F⁻-promoted hydrolytic cleavage of the Si–N bond of Si(NH2)3-NHSiH3 (a cluster representing silicon nitride) in water, plus 3 explicit H2O, etchant conc. 1 M, proceeding associatively
functional: r2SCAN-D4/SMD//B3LYP-D4
remark: this method missed its lab check
Gibbs energy change ΔG for forming the prereaction complex from the separated reactants at 25 °C: 15.8 kJ mol⁻¹
Gibbs free energy of the first transition state (Si-O bond formation and 2 H transfers) relative to the separated reactants at 25 °C: 69.7 kJ mol⁻¹
Gibbs energy change from the separated reactants to the first intermediate (adduct) at 25 °C: 12.5 kJ mol⁻¹
Gibbs free energy of the second transition state (H transfer) relative to the separated reactants at 25 °C: 39.1 kJ mol⁻¹
relative free energy at 25 °C of the adduct formed as the second intermediate, with the sum of the isolated reactants set to zero: 41.5 kJ mol⁻¹
G(INT3, adduct) − G(separated reactants) at 25 °C: 34.4 kJ mol⁻¹

BN [F-43m], Si on N's site, charge -1, no free-carrier scattering, 1e20 defects/cm³
functional: r2SCAN + T-matrix and Boltzmann transport
remark: this method missed its lab check on dopants that give free carriers; the defect's scattering is probably a little low
average phonon-defect scattering rate at 3 THz: 0.070 ns⁻¹
average phonon-defect scattering rate at 4 THz: 0.23 ns⁻¹
average phonon-defect scattering rate at 6 THz: 1.4 ns⁻¹
average phonon-defect scattering rate at 8 THz: 6.1 ns⁻¹
average phonon-defect scattering rate at 12 THz: 130 ns⁻¹
average phonon-defect scattering rate at 16 THz: 150 ns⁻¹

P63mc 4H-SiC with 1.56% substitution of C by N (7.6×10²⁰ cm⁻³), charge-neutral periodic doping, quasicubic site bonded to 4 silicon atoms, cell fixed to the undoped r2SCAN lattice, dopant site symmetry 3m, no spin-orbit interaction
functional: LAK on r2SCAN geometries
remark: not checked against measurements; another form is close in energy, and other methods may prefer it
Fermi level position above the CBM (pristine host, same electron density, compensating jellium): 0.285 eV

diffusion of the Ni self-interstitial along the coincidence interface of Si-terminated NiSi2(111) with Ti-terminated TiN(111), 7:12 supercell match, relative rotation 10.9°, with the strain (-2.8% and -2.8%) applied to TiN
functional: RPBE
remark: the same calculation in r2SCAN missed its lab check; an idealized interface; a path might leave an antisite behind
barrier height for diffusive migration along [-101]: 1.47 eV
barrier height for diffusive migration along [1-21]: 1.47 eV
migration barrier along the easiest direction, referenced to bulk: 0.07 eV
migration barrier in the easiest direction minus the bulk's, plus the segregation energy: -1.61 eV

gas-phase reaction Se(iBu)2 → SeH(iBu) + Me2C=CH2
functional: ωB97M(2)//PBE0-D3(BJ)
remark: not checked against measurements
one-step enthalpy of the transition state relative to the reactants at 298 K: 288.5 kJ mol⁻¹

thermal ALD of CoSi2 on Si-terminated CoSi2(111) from CoCp(CO)2, then SiH4, then H2, doses: 10 Pa for 2 s then 100 Pa for 10 s then 100 Pa for 10 s, with 5 s purges
functional: a mean-field microkinetic model on optB88-vdW//rev-vdW-DF2 (worse than guessing on published processes)
remark: this model missed its lab check; growth from the precursor alone may be false; the model has no sink for the precursor's carbon, so any that stays limits growth; self-limited growth
net Co loading per cycle at T = 400 °C: 3.0 atoms/nm²
net Si loading per cycle at T = 400 °C: 6.1 atoms/nm²

SiO2/Si(110) stack, O atom (bonded to 3 Si at 1.77 to 1.81 Å; 1.8 Å from the defect's centre; 3.7 Å into the amorphous SiO2 from the interface) at a Si dangling bond (backed by three O) (charge +1; 4.0 Å into the amorphous SiO2 from the interface) in a stack
functional: HSE06 ΔSCF
remark: atoms' shifts narrowly missed their lab check; one small model of the interface; atoms move off their sites
O 1s core-level shift relative to the same atom in the defect-free structure: 2.84 eV

Cu2O(100) model of the Cu native oxide, with 5.6 bridging OH sites per nm², reaction O-H* + MoCl5 → O-MoCl4* + HCl, at a gas pressure of 10 Pa, in a 1.43 nm² simulation cell
functional: transition-state theory on HSE06-D3(BJ)//r2SCAN+rVV10
remark: r2SCAN+rVV10 missed its lab check on sticking probabilities; a lower path may exist; an electron probably moves on adsorption; includes a rearrangement of the surface; its electronic state is in doubt
log10 of the site-normalized net reaction rate in s⁻¹ at 150 °C, with competing channels neglected: 4.2
log10 of the site-normalized net reaction rate in s⁻¹ at 250 °C, with competing channels neglected: 4.1
log10 of the site-normalized net reaction rate in s⁻¹ at 350 °C, with competing channels neglected: 4.1
log10 of the site-normalized net reaction rate in s⁻¹ at 450 °C, with competing channels neglected: 4.1

AlN, Vac_Al defect, charge -2, spin 1/2, about Cs symmetry, nucleus: Al with 4 N at 1.80 to 1.93 Å, 4.98 Å from the atom with the most spin, mean of 2 alike
functional: r2SCAN on HSE06 geometries
²⁷Al C_Q: -9.47 MHz
net spin within the atom's Voronoi cell: 0.001 electrons

the gas-phase dissociation FeCpEt(CO)⁺ → FeEt(CO) + Cp⁺
functional: ωB97M-V//ωB97X-D3(BJ)
remark: not checked against measurements
0 K dissociation energy: 4.78 eV

polar orthorhombic (Pca21) ZrO2 with Ce on 12.5% of the cation sites, (001) film at 0% biaxial strain, one quasi-random Zr28Ce4O64 cell
functional: r2SCAN+rVV10
remark: not checked against measurements
lattice parameter a: 5.307 Å
lattice constant b: 5.112 Å
c-axis lattice parameter: 5.141 Å

a free-standing (111) film of 8 cation layers cut from cubic (fluorite, Fm-3m) CeO2, bare
functional: r2SCAN+rVV10
remark: this method missed its lab check
Δd_1,2/d_bulk (cation layers counted from the surface, average of both surfaces): -0.7 %
Δd_2,3/d_bulk (cation layers counted from the surface, average of both surfaces): 0.1 %
Δd_3,4/d_bulk (cation layers counted from the surface, average of both surfaces): 0.1 %
Δd_4,5/d_bulk (cation layers counted from the surface, average of both surfaces): 0.1 %